Simulation summary

| Compound | System | Theory | Remark | d_min(Hf–O) [Å] | d_max(Hf–O) [Å] | Distance from surface Hf to the bonded S atom of the adsorbate [Å] |
|---|---|---|---|---|---|---|
| bare m-HfO₂(1̄11) surface | surface Hf atom (bonded to 6 O, and to S of the adsorbate; 1.1 Å below the adsorbate-free surface's top heavy atom) beside intact adsorbed MeSH, adsorption density 0.76 nm⁻² | r2SCAN+rVV10 | at best metastable, as a reacted form is lower | 2.08 | 2.28 | 2.76 |